## SiH4 adsorbed on β-Si3N4(0001) with 6.0 Si-H and 6.0 NH per nm², coverage 0.67 per nm², intact
RPA+rSE@PBEsol//r²SCAN+rVV10 results
remark: not checked against measurements
adsorption energy (negative if bound): -0.21 eV

## bare monoclinic HfO2(-111), one impact of a neutral 50 eV Ne atom, incident along the normal, aimed at a point 0.1 Å from the highest Hf atom, on a line that passes 1.69 Å from O at the top and 0.10 Å from Hf 0.9 Å below the top, slab at 0 K, depths below the host's highest atom, negative above it
r²SCAN molecular dynamics results
remark: the pseudopotentials make the closest collision's repulsion too high; one trajectory, not a mean
distance from the projectile to its nearest atom (at 0.6 fs): 3.46 Å
distance from the projectile to its nearest atom (at 3.6 fs): 2.91 Å
distance from the projectile to its nearest atom (at 6.5 fs): 2.41 Å
distance from the projectile to its nearest atom (at 9.5 fs): 1.97 Å
distance from the projectile to its nearest atom (at 12.7 fs): 1.34 Å
distance from the projectile to its nearest atom (at 14.7 fs): 1.15 Å

## p(2×2)-O/Ir(111) (0.25 ML, fcc hollow), O atom (in O2; bonded to O, and to Ir of the surface) of reacted O3 (split into O2 (on Ir) and O (on Ir)), adsorbate coverage of 0.98 per nm²
r²SCAN on r²SCAN+rVV10 geometries results
remark: other products may be lower
Bader charge of O (ground state): -0.35 e
Bader charge of O (with the core hole, counting its charge): -0.28 e
adsorbate's gain of Bader electrons with the core hole (which overstates the charge transfer): 0.84

## dissociation of adsorbed (CH3)3CNH2 into (CH3)3CNH* and H* on Si-terminated Mo5Si3(110)
optB88-vdW//rev-vdW-DF2 results
remark: the same calculation in rev-vdW-DF2 missed its lab check
activation barrier from the adsorbed reactant: 0.79 eV
energy of the transition state relative to the gas-phase reactant: -0.32 eV

## the gas-phase ion-pair formation e⁻ + GeH3(NHtBu) → GeH3⁻ + NHtBu⁺ (rearranged) + e⁻
ωB97M-V//ωB97X-D3(BJ) results
remark: not checked against measurements
thermochemical threshold energy at 0 K: 6.56 eV

## ZrB2 (zirconium boride) (space group P6/mmm, No. 191), diffusion of interstitial Al
RPBE on r²SCAN geometries results
remark: not checked against measurements
energy of the true interstitial above the lowest form, where it takes a host atom's site: 3.64 eV

## surface decomposition of CHOH* to HCO* + H* on the Si termination of tetragonal-phase MoSi2(112)
harmonic transition-state theory on optB88-vdW//rev-vdW-DF2 results
remark: the same calculation in rev-vdW-DF2 missed its lab check on barriers
log10 of the backward rate constant in s⁻¹ (300 °C, per site at unit coverages): 1.2

## surface reaction CH3NH_ads → CH2NH_ads + H_ads on CoSi(100), Co/Si termination
rev-vdW-DF2 results
remark: this method missed its lab check
activation barrier from the adsorbed reactant: 0.85 eV

## freestanding (101)-oriented tetragonal HfO2 (P42/nmc) thin film with a thickness of 6 cation layers, Miller indices based on a 3.6 × 3.6 × 5.2 Å unit cell, unpassivated, 2 Dy_Hf + 1 V_O per 45 Å² cell, Dy in the first subsurface cation layer
LDA on r²SCAN+rVV10 geometries results
remark: not checked against measurements; the doped film is only metastable
solution energy (taking up bixbyite Dy2O3 and giving off monoclinic HfO2): -0.732 eV per Dy
change on doping in the vacuum-level step (face near the dopants minus far face): -1.03 eV

## amorphous indium-gallium oxide (2:1 In:Ga), In atom (neighbours O at 2.07, 2.10, 2.12, 2.26 and 2.36 Å; H at 1.87 Å; nearest metal Ga at 3.04 Å; 1.87 Å from the defect) at interstitial H (charge -1; as H on metal; nearest metals In at 1.9 Å, In at 2.0 Å, In at 2.4 Å, Ga at 2.7 Å and Ga at 3.2 Å)
LAK on r²SCAN geometries results
remark: such values missed their lab check, which had only other elements; a learned potential made the glass; usually not the lowest form at this charge
quadrupole coupling C_Q of ¹¹⁵In: 119 MHz
field-gradient asymmetry η: 0.65

## CoSi2 (cobalt disilicide) (space group Fm-3m, No. 225), substitutional H (H_Si) in the off-centre configuration
PBEsol + defect scattering theory results
remark: not checked against measurements
residual resistivity in the dilute limit: 20.1 μΩ cm per at.%

## the gas-phase dissociation YCl2(NHMe) → YCl2 + NHMe
B2GP-PLYP-D3(BJ)//ωB97X-D3(BJ) results
remark: not checked against measurements
bond dissociation energy at 0 K: 3.97 eV

## silicon (100) surface, initially bare with p(2×2) buckled dimers, with 16.9 × 10¹⁴ F atoms/cm² adsorbed, removal of one surface atom as SiF4(g), surface unit cell of 1.18 nm²
rev-vdW-DF2//r²SCAN+rVV10 results
remark: not checked against measurements; a rebuilt layer, which a real surface needn't reach; an upper bound
removal energy (at the easiest site found, with any ligands taken from the surface): 1.30 eV

## interstitial H in loosely packed, low-density amorphous InGaZnO4 (5.24 g/cm³), 168-atom cell, configuration 8
HSE06 hybrid DFT results
remark: a learned potential made the glass; not checked against measurements; the RPA puts such levels lower in energy
transition level below conduction band (+1/-1, between each charge's most stable site, counting only the hydride at -1): -0.83 eV
transition level below conduction band (+1/-1, between each charge's most stable site): -0.62 eV

## 2H-phase MoTe2 (P63/mmc) with 3.12% Ta-for-Mo substitution (dopant concentration 4.1×10²⁰ cm⁻³), periodically doped layered bulk, dopants neutral, r2SCAN+rVV10 cell kept as before doping
r²SCAN on r²SCAN+rVV10 geometries results
remark: the same calculation in HSE06 missed its lab check
change from spin-orbit coupling in the optical effective mass (undoped host with as many holes in rigid bands): -12 %

## clean Ru(0001), reaction [C4H9S]* + Hf(NEtMe)4 → NEtMe* + [C4H9S]Hf(NEtMe)3 (Hf(NEtMe)4 = tetrakis(ethylmethylamido)hafnium) at a full inhibitor layer of butanethiol (bound by BuSH → C4H9S* + ½ H2; 5.7 per nm²), 1.57 nm² surface unit cell
optB88-vdW//r²SCAN+rVV10 results
remark: not checked against measurements; a surface atom is drawn up, over an unknown barrier; an inhibitor lifts off the surface, over an unknown barrier; from a constrained structure, not a true saddle
transition-state energy (relative to the separated reactants): 6.83 eV
activation barrier (from the adsorbed state): 7.73 eV

## 3R-molybdenum(IV) sulfide (space group R3m, No. 160), Na on the Mo site
DD-RSH-CAM results
remark: a charge may not be stable
transition level above valence band (-2/-3): 1.26 eV
transition level below conduction band (-2/-3): 0.12 eV

## Σ5 (790)/(11 -3 0)[001] asymmetric tilt grain boundary in bcc W
DFT (PBEsol) results
remark: the same calculation in r2SCAN missed its lab check
grain boundary energy: 2.765 J/m²

## CH3C(O)O/Mo(111) adsorption system
RPBE//rev-vdW-DF2 results
remark: the same calculation in rev-vdW-DF2 missed its lab check
formation energy (against CH4(g), H2O(g) and H2(g)): 1.09 eV

## rutile TiO2 with 2 B for Ti and 1 O vacancy in 8 formula units, lowest arrangement found, stress-free, space group P1, the ideal rutile cell's axes a ≤ b
DFT-LDA results
remark: not checked against measurements; the rutile cell is probably only metastable; the cell is polar, so this may be a frozen ferroelectric's response; undoped rutile TiO2 comes out much too soft; includes local shifts around the defects
ionic polarization from formal charges: 45.6 μC/cm²

## amorphous In-Ga-Zn-O (In:Ga:Zn = 1:1:2), O atom (bonded to 2 In and 2 Zn at 2.01 to 2.12 Å), non-defective cell, melt-quench realization 6
HSE06 on r²SCAN geometries results
remark: such values missed their lab check; a learned potential made the glass
quadrupole coupling C_Q of ¹⁷O: 2.18 MHz

## GaN(0001) surface with hydrogen adatoms, reaction H* + H* → H2(g) (recombinative desorption) at two neighbouring top atoms (B-H and Ga-H), H adatoms at 0.75 per surface atom, 1.05 nm² cell
rev-vdW-DF2//r²SCAN+rVV10 results
remark: r2SCAN+rVV10 missed its lab check on barriers
activation barrier: 1.83 eV
reverse barrier (from the adsorbed products): 0.47 eV

## indium-vacancy–hydrogen complex near the interface of an amorphous HfO2 film on amorphous In2O3, at a depth of 3.0 Å in amorphous In2O3 from interface 1
HSE06 hybrid DFT results
remark: one site in one model; includes a wider rearrangement of the stack; not checked against measurements
binding energy (positive if bound) relative to interstitial H 4.9 Å into the amorphous In2O3 (Fermi level at the VBM of amorphous In2O3): 0.12 eV
binding energy (positive if bound) relative to interstitial H 4.9 Å into the amorphous In2O3 (Fermi level at mid-gap of amorphous In2O3): -0.07 eV
binding energy (positive if bound) relative to interstitial H 4.9 Å into the amorphous In2O3 (Fermi level at the CBM of amorphous In2O3): 2.44 eV

## Ta(NtBu)(NEt2)3 adsorbed on bare α-Al2O3(0001), coverage 0.73 per nm², intact
RPBE-D3//r²SCAN+rVV10 results
remark: not checked against measurements; partly dissociated, with a bond stretched by over 18%
adsorption energy (negative if bound): -3.74 eV